Computed values

rearranged bare monoclinic HfO2(001) after adsorption of 11.4 HCl/nm², 1.05 nm² supercell by r²SCAN+rVV10 (remark: a rebuilt layer, which a real surface needn't reach) -> average Bader charge before modification on lifted surface O bonded to 2 added H -1.25 e, mean Bader charge on the modified surface, lifted O bonded to 2 added H -1.26 e, initial mean length of the O–Hf back bonds that survive modification, for surface O that ends up lifted and bonded to 2 added H 1.923 Å, O–Hf bond length following modification, averaged over the intact back bonds of raised surface O bonded to 2 added H 2.203 Å